{"compound": "Cd2Zn4SeS5", "space_group": "P1", "method": "SCAN", "remark": "doubtful: it includes the strain energy of another functional's geometry", "CdZn2Se3–CdZn2S3 mixing energy (Cc endmembers as reference) [meV/atom]": 3.660}
{"compound": "3R-MoS2", "space_group": "R3m", "system": "-2.4% biaxial strain in the (0001) plane, other dimensions held", "method": "r²SCAN+D3(BJ)", "E(ε) − E(0) [meV/atom]": 20.75, "average in-plane normal stress (+ tensile, − compressive) [GPa]": -7.891}
{"compound": "TaRuIrRh", "space_group": "Pmmm", "method": "LDA", "calculated energy band gap [eV]": 0.00}
{"compound": "V6C3N", "space_group": "R3", "method": "r2SCAN", "density of states within about 0.2 eV of the Fermi energy [states/eV per atom]": 0.634}
{"compound": "Sc5Nb2O12", "space_group": "C2/m", "system": "-1.5% biaxial strain in the (100) plane", "method": "HSE06", "atomic volume [Å3/atom]": 11.3}
{"compound": "SnI2", "space_group": "R-3m", "method": "HSE06", "remark": "doubtful: it includes the strain energy of another functional's geometry", "E_form [eV atom⁻¹]": -0.61, "observed": "SnI2 (C2/m): formation enthalpy = -143.5 kJ/mol (298 K)"}
{"compound": "Sc3In2AlN6", "space_group": "P2/m", "method": "PBEsol", "remark": "doubtful", "electron effective mass m* [m0]": 0.28}
{"compound": "LiIrS2", "space_group": "P-3m1", "method": "LDA", "remark": "doubtful", "static relative permittivity": 16.8}
{"compound": "YPb", "space_group": "Cmcm", "method": "HSE06", "lowest Γ-point phonon frequency excluding acoustic modes (imaginary reported as negative) [cm^-1]": 41.74}
{"compound": "NaSbOCl4", "space_group": "C2/m", "method": "HSE06+D3(BJ)", "E_form [eV atom⁻¹]": -1.26}
{"compound": "Ga2TaAsO8", "space_group": "Cmmm", "method": "DSH+SOC", "calculated smallest direct gap [eV]": 4.164}
{"compound": "NbAgCo4", "space_group": "F-43m", "method": "PBEsol", "atomic volume [Å3/atom]": 12.2}
{"compound": "TlSe-type In0.5Ga0.5Te", "system": "+2% biaxial strain in the (110) plane", "method": "PBEsol", "remark": "doubtful", "lowest Γ-point phonon frequency excluding acoustic modes (imaginary reported as negative) [cm^-1]": -38.86}
{"compound": "BaCu2Sb2", "space_group": "P4/nmm", "method": "PBEsol", "density of states within about 0.2 eV of the Fermi energy [states/eV per atom]": 0.351}
{"compound": "SrLiSF", "space_group": "P4/nmm", "method": "r2SCAN", "remark": "doubtful", "harmonic average of the effective mass of holes over crystal directions [m0]": 1.009}
{"compound": "Hg4SSeTe2", "space_group": "P3m1", "method": "rSCAN", "remark": "doubtful: it includes the strain energy of another functional's geometry", "E_form [eV atom⁻¹]": -0.23}